DFT results

| Crystal | Symmetry | Case | Functional | Computed band gap [eV] | measured |
|---|---|---|---|---|---|
| Pb2HfSnO6 | Pmm2, orthorhombic | - | DFT (PBEsol) | 1.90 | - |
| L12 TiNi3(111) | Pm-3m, cubic | t_film = 4.1 Å | DFT (PBEsol) | 0.00 | - |
| ordered AlP0.5Sb0.5 | R3m, rhombohedral | - | DFT (PBE) | 0.33 | - |
| HfSSe | P21/m, monoclinic | - | DFT-LDA | 0.57 | - |
| YB2 | - | (11-20) film, ~12 Å thick, outermost Y replaced by Sc | PBE+rVV10L | 0.00 | - |
| InAl2N3 | P3m1, trigonal | - | optB86b-vdW | 1.11 | - |
| zinc-blende Si0.5Ge0.5(110) | F-43m, cubic | hydrogen-terminated film, 7.9 Å thick | HSE06@PBE | 1.85 | Si0.5Ge0.5 (alloy, amorphous): optical gap = 1.45 eV (film, hydrogenated a-Si,Ge:H, about 50 at.% Ge, glow discharge, Tauc plot) |
| Cu2Bi2Al2S3Cl8 | P63/m, hexagonal | - | vdW-DF-C09 | 1.28 | - |